crystal  symmetry  system  functional  remark  result  lab value
hexagonal HgLaMg2P3  P63/mmc  -  CAM-B3LYP  -  mean atomic volume 24.2 Å³/atom  -
tetragonal PdTiHf  P4/nmm  -  HSE06  -  lowest zone-center optical phonon frequency (negative if imaginary) 71.94 1/cm  -
tetragonal PtCo2Ti  P4/mmm  (001) in-plane biaxial strain of -0.75%  r²SCAN  doubtful  mean atomic volume 12.8 Å³/atom  -
orthorhombic CoHf2P  Amm2  -  PBEsol  -  ΔE_f -0.97 eV atom⁻¹  -
SrCuInS3  Cmcm  -  PBEsol  doubtful  hole effective mass m_h* harmonically averaged over directions 0.746 m_0  -
rhombohedral RhAg2RbF6  R-3  (11-20) in-plane biaxial strain of +1.6%, no out-of-plane cell relaxation  WC  -  E(ε) − E(0) 2.269 meV/atom; average in-plane stress (tensile positive) 1.305 GPa  -
rhombohedral GaN (gallium nitride)  R3m  5 GPa  r²SCAN  -  volumetric change -2.384 %  -
orthorhombic Ga3Sr2Ge  Pmm2  cell parameters taken from Sr2Al3Ge  HSE06  -  calculated energy band gap 0.00 eV  -
rhombohedral Ag4BaSb2  R-3m  -  MACE-MPA-0 (machine-learned potential)  -  mean atomic volume 25.2 Å³/atom  -
Ca2BiSb2  Immm  +2.4% biaxial strain in the (100) plane  rMS-RPBEl  -  mean atomic volume 32.0 Å³/atom  -
orthorhombic SrSnO3 (strontium stannate)  Cmcm  ε_[100] = +0.8%, uniaxial  PBEsol  -  static k value 13.0  unstrained SrSnO3 (perovskite, Pnma): static permittivity 18 (ceramic, 293 K, at 1 MHz)
rhombohedral perovskite lanthanum gallate  -  -  B1WC  -  calculated minimum direct energy gap 5.351 eV  LaGaO3 (orthorhombic perovskite, Pnma): band gap 4.4 eV
tetragonal MgInZr2  P4/mmm  -  HSE06  -  average DOS within approximately ±0.2 eV of the Fermi level 0.753 states/eV per atom; mean magnitude of the group velocity on the Fermi surface 4.000 10⁵ m/s; Voigt–Reuss–Hill shear modulus 37.11 GPa; VRH-averaged elastic modulus E 96.34 GPa; C11 113.7 GPa; C12 74.98 GPa  -
hexagonal LuKO2  P63/mmc  -  PBEsol  -  electron effective mass 0.39 m_0  -
rhombohedral Na2SiTeO6  R3  -  SevenNet-0 (machine-learned potential)  -  ΔE_f -1.84 eV atom⁻¹  -
orthorhombic ScSbGa2O6  Pcc2  -  PBEsol  -  ΔE_f -2.12 eV atom⁻¹  -
Ca2Ga4SO7  R3m  -  PBEsol  -  bulk modulus B 123 GPa  -
trigonal ordered Zr0.25Ti0.75S1.75Se0.25  P3m1  cell parameters taken from ZrSn3S7Se  HISS  -  calculated minimum direct energy gap 1.171 eV  -
Na2PdC2  P-3m1  -3.6% uniaxial strain along [0001], other dimensions held  LDA  -  E(ε) − E(0) 32.09 meV/atom; uniaxial stress σ (positive in tension) -17.91 GPa  -
HfSnSi2CGe3  Cm  -  HSE06  -  average DOS within approximately ±0.2 eV of the Fermi level 0.077 states/eV per atom  -
rhombohedral ordered Cd0.75Zn0.25S0.75Te0.25  R3m  -  PBEsol  -  ΔE_f -0.57 eV atom⁻¹  -
monoclinic HfBaAs2O8  C2/m  -  HSE06  -  mean distance d_avg of the 6 nearest atoms from the Hf site 2.069 Å  -
monoclinic ordered ScSi0.25Ge0.75  Cm  -  rSCAN  -  calculated energy band gap 0.00 eV  -
alpha-cobalt  P63/mmc  ε_[1-100] = +2%, uniaxial  EAM (force field)  without LO-TO splitting  maximum zone-center phonon frequency (no LO-TO splitting) 361 1/cm  -
A15 AuV3  Pm-3n  (001) in-plane biaxial strain of +2.4%, no out-of-plane cell relaxation  PBEsol  doubtful: the average over energy may be far from the value at the Fermi level itself, and can even change the other way  average DOS within approximately ±0.2 eV of the Fermi level 1.820 states/eV per atom  -
tetragonal Ac2CdO4  I4/mmm  -  r²SCAN  -  electron effective mass 0.53 m_0  -
monoclinic SnZnKRb  P21/m  (001) in-plane biaxial strain of +3.6%, no out-of-plane cell relaxation  CHGNet 0.3.0+D3(BJ) (machine-learned potential)  doubtful: it relaxed to a cell whose proportions differ from the given one's by over 8%  lowest zone-center optical phonon frequency (negative if imaginary) -62.76 1/cm  -
trigonal Hg3Mg3Se5Te  P3m1  -  r²SCAN  -  mean atomic volume 28.9 Å³/atom  -
Hf8CoRhZn2  I4/mmm  -  PBEsol+SOC  -  magnetic moment 0.04 μ_B/atom  -
Sr2SF2  P-3m1  -  PET-MAD-S 1.6+D3(BJ) (machine-learned potential)  -  lowest zone-center optical phonon frequency (negative if imaginary) 104.7 1/cm; average lattice thermal conductivity at 300 K 7.050 W/(m K); κ_ph(300 K) perpendicular to the c axis 7.037 W/(m K); κ_L,c(300 K) 7.074 W/(m K); directionally averaged lattice thermal conductivity at 300 K without isotope scattering 7.075 W/(m K)  -
rhombohedral BiGaMg2O6  R3  -  AM05  -  mean electronic dielectric constant ε_∞ 5.035; long-wavelength index of refraction (isotropic average) 2.244  -
Pt (platinum)  -  ε_[001] = +1%, uniaxial  r²SCAN  -  intrinsic resistivity at 300 K 10.2 μΩ-cm  unstrained Pt (Fm-3m): resistivity 10.6 μΩ cm (bulk)